Calculated properties

At the DFT-r2SCAN level, intermetallic ZrAu [P4/nmm] shows an elastic constant (C11) of 188 GPa, an elastic constant (C12) of 110 GPa, an elastic constant (C13) of 108 GPa, an elastic constant (C33) of 207 GPa, an elastic constant (C44) of 74.4 GPa and an elastic constant (C66) of 79.8 GPa.
At the r2SCAN+rVV10 level, hafnium tin fluoride (HfSn₂F₈) [C2/m] (remark: elastically unstable) shows an elastic constant (C46) of 10.9 GPa.
According to DFT-r2SCAN, marcasite-type OsP₂ has an elastic constant (C44) of 120 GPa, an elastic constant (C55) of 218 GPa and an elastic constant (C66) of 199 GPa.
According to DFT-r2SCAN, intermetallic Mo₂Ni₃Pt₄ [C2/m] has an elastic constant (C46) of 16.3 GPa.
At the DFT-r2SCAN level, intermetallic Fe₅Ni₄ [I4/mmm] shows an elastic constant (C11) of 295 GPa, an elastic constant (C12) of 93.4 GPa, an elastic constant (C13) of 181 GPa, an elastic constant (C33) of 220 GPa, an elastic constant (C44) of 101 GPa and an elastic constant (C66) of 51.3 GPa.
According to r2SCAN+rVV10, Y8AsTe4S3 [R-3m] has an elastic constant (C11) of 138 GPa, an elastic constant (C12) of 41.5 GPa, an elastic constant (C13) of 56.0 GPa, an elastic constant (C33) of 130 GPa, an elastic constant (C44) of 62.6 GPa and an elastic constant (C14) of -24.3 GPa.
According to DFT-r2SCAN, intermetallic Rb₈Tl₁₁ [R3̄c] has an elastic constant (C11) of 18.2 GPa, an elastic constant (C12) of 5.9 GPa, an elastic constant (C13) of 6.7 GPa, an elastic constant (C33) of 19.3 GPa, an elastic constant (C44) of 7.9 GPa and an elastic constant (C14) of -0.5 GPa.
At the DFT-r2SCAN level, clinokurchatovite CaMgB₂O₅ shows an elastic constant (C46) of 0.3 GPa.
According to DFT-r2SCAN, intermetallic Hf₂NiGa₃ [Cm] has an elastic constant (C11) of 256 GPa, an elastic constant (C12) of 103 GPa, an elastic constant (C13) of 64.8 GPa, an elastic constant (C22) of 216 GPa, an elastic constant (C23) of 114 GPa and an elastic constant (C33) of 235 GPa.
According to r2SCAN+U, LaNi2O4 [C2/c] has an elastic constant (C11) of 179 GPa, an elastic constant (C12) of 104 GPa, an elastic constant (C13) of 112 GPa, an elastic constant (C22) of 349 GPa, an elastic constant (C23) of 141 GPa and an elastic constant (C33) of 199 GPa.
At the DFT-r2SCAN level, ZrZnInAl [Pmmm] shows an elastic constant (C44) of 75.5 GPa, an elastic constant (C55) of 73.1 GPa and an elastic constant (C66) of 65.0 GPa.
According to DFT-r2SCAN, calcium cadmium oxide (Ca₅CdO₆) [C2/m] has an elastic constant (C11) of 221 GPa, an elastic constant (C12) of 70.9 GPa, an elastic constant (C13) of 70.8 GPa, an elastic constant (C22) of 222 GPa, an elastic constant (C23) of 71.1 GPa and an elastic constant (C33) of 221 GPa.
At the DFT-r2SCAN level, intermetallic ZnIn₄Ga₃ [C2/m] (remark: elastically unstable) shows an elastic constant (C11) of 68.2 GPa, an elastic constant (C12) of 39.4 GPa, an elastic constant (C13) of 41.3 GPa, an elastic constant (C22) of 54.2 GPa, an elastic constant (C23) of 38.3 GPa and an elastic constant (C33) of 53.5 GPa.
According to DFT-r2SCAN, scandium zirconium palladium silicide (Sc₂ZrPd₄Si₄) [Immm] has an elastic constant (C11) of 239 GPa, an elastic constant (C12) of 105 GPa, an elastic constant (C13) of 108 GPa, an elastic constant (C22) of 279 GPa, an elastic constant (C23) of 93.2 GPa and an elastic constant (C33) of 273 GPa.
According to DFT-r2SCAN, intermetallic Cr₂MnPd₉ [P4/mmm] has an elastic constant (C11) of 208 GPa, an elastic constant (C12) of 147 GPa, an elastic constant (C13) of 148 GPa, an elastic constant (C33) of 207 GPa, an elastic constant (C44) of 85.8 GPa and an elastic constant (C66) of 86.5 GPa.
According to r2SCAN+U, magnesium chromium oxide (Mg₂Cr₃O₈) [P1̄] has an elastic constant (C44) of 70.6 GPa, an elastic constant (C55) of 91.8 GPa, an elastic constant (C66) of 58.7 GPa, an elastic constant (C14) of -13.1 GPa, an elastic constant (C15) of 10.5 GPa and an elastic constant (C16) of 1.2 GPa.